First-principles data

* a-InGaZnO4, O atom (bonded to 1 In, 1 Ga and 1 Zn; 3.41 Å from the defect) at interstitial H (charge -1; as a hydroxyl; nearest metals Zn at 2.4 Å, Ga at 2.4 Å, Zn at 2.7 Å, In at 3.1 Å and In at 3.3 Å): r2SCAN meta-GGA (remark: such values missed their lab check; a learned potential made the glass; metals trap two of the electrons, and in HSE06 such forms are almost never as stable as charge +1; includes a lasting rearrangement of the glass) C_Q (e²qQ/h) of ¹⁷O 3.91 MHz, EFG asymmetry parameter η 0.26